Computed values

compound; symmetry; case; method; remark; formation energy [eV/atom]; experimental value
Pt2Ni2GeSi3; Pm, No. 6; -; WC; -; -0.5; -
BaSnTe2; R-3m; -; DFT (PBEsol); -; -1.0; -
MgGeSe2; -; sheet; PET-OMat-S (machine-learned potential); -; -0.5; -
Mn2NiCu; R3m, No. 160; -; PET-OMat-S (machine-learned potential); -; 0.0; -
TaN; P63/mmc, No. 194; -; optB88-vdW; doubtful: it includes the strain energy of another functional's geometry; -1.3; TaN (phase not stated): formation enthalpy = -59 kcal/mol (298 K)
MgZn4O5; R-3m, No. 166; -; r²SCAN+D3(BJ); doubtful: it includes the strain energy of another functional's geometry; -1.9; -
Mo2SeTe3; P-3m1; P-3m1 order with 5% unlike pairs; PET-MAD-S 1.6 (machine-learned potential); doubtful: it includes the strain energy of another functional's geometry; -0.4; -
Ga2SeS; -; 2D sheet; RPBE; -; -0.6; -
Pb4C3Ge; P3m1, No. 156; -; rev-vdW-DF2; -; 1.3; -
B2 CoFe; Pm-3m, No. 221; -; DFT (PBEsol); -; 0.0; -
Sr2TiSnO6; C2/m; -; DFT (PBE); -; -2.7; -
BaSb2; Pa-3, No. 205; -; SCAN; doubtful: it includes the strain energy of another functional's geometry; -0.3; -
Hg3Zn3S5Te; P3m1, No. 156; -; DFT (PBE); -; -0.4; -
Co2Ni2SiGe3; Pm, No. 6; -; r2SCAN meta-GGA; doubtful: it includes the strain energy of another functional's geometry; -0.3; -
AgCu2Sb; P3m1, No. 156; -; PET-MAD-S 1.6 (machine-learned potential); -; 0.2; -
Sn3PbSeS3; Imma, No. 74; -; rVV10; doubtful: it includes the strain energy of another functional's geometry; -0.6; -